compound; space group; case; theory; remark; DOS within ~0.4 eV of EF [states/eV per atom]
Si3C; P3m1; N substituting for C (site 1 of 3), 8.33% N; DFT (LDA); -; 0.212
LiYHfZr; P3m1, no. 156; -; DFT-PBEsol; -; 1.094
B2 IrAl; Pm-3m; neutral Al vacancy, 32-atom cell; DFT-PBE; doubtful; 0.134
Al3GaN3As; Amm2; -; DFT (LDA); doubtful: the k-mesh, or the interpolation on it, may be too coarse; 0.097
CsCl-type CuZr; -; -; DFT-PBEsol; -; 1.106
CaGe2; P63mc; Zn substituting for Ge (site 2 of 2), 1 in 16; DFT-PBE; -; 0.131
TaWMo2S8; P-6m2, no. 187; Vac(S)^{0} center (site 4 of 4), 36-atom simulation cell; GFN1-xTB (tight binding); -; 0.226
NbZrO4; P-4m2, no. 115; with -2.4% equibiaxial strain applied parallel to (001); DFT-r2SCAN; doubtful; 0.527
Pt3Au2Ag; Amm2, no. 38; -; DFT-PBE; -; 0.536
Au2AgPd5In2; Pm, no. 6; -; DFT-PBE; -; 0.452
Hf4Zr3IrSi8; Pm, no. 6; -; AM05; -; 0.412
WCo2Ni2Si7; R3m, no. 160; Ga(Si) center (next to 1 Co, 3 Ni, 3 Si and 3 W), 4.76% Ga doping; DFT (LDA); -; 0.311
C14 TiFe2; -; Mo(Fe) center (site 2 of 2), 12.5% Mo doping; DFT-r2SCAN; doubtful: the average over energy may be far from the value at the Fermi level itself, and can even change the other way; 0.686
TaMoS2Se2; P-6m2, no. 187; Cl(S) center, 1 of 8 replaced; DFT (LDA); -; 0.297
CuGaSe2; P3m1; Zn substituting for Ga, 1 in 9; PW91; -; 0.151
InGaPSb; R3m; Cd substituting for Ga, 14.3% Cd; DFT-PBEsol; -; 0.142
Hf3Nb5C2N6; Amm2; -; DFT-PBE; -; 0.355
TiMoN2; P-6m2, no. 187; Nb(Ti) center, 25% Nb doping; DFT-PBEsol; -; 0.272
ZrTiC2; R-3m; P substituting for C, 25% P; WC; -; 0.219
Ca6BiSiN2; Fm-3m, no. 225; Bi(Si)^{0} center, 40-atom simulation cell; DFT-PBEsol; -; 0.389
ordered HfS1.5Se0.5; P3m1, no. 156; -; PBE+D3(BJ); doubtful; 0.195
WMoTe4; P21/m; neutral W vacancy, 24-atom cell; PBE+D3(BJ); -; 0.484
ThCu2; P6/mmm, no. 191; Co(Cu) center, 16.7% Co doping; PBEsol+SOC; -; 0.786
C49 ZrSi2; -; -; DFT (LDA); -; 0.253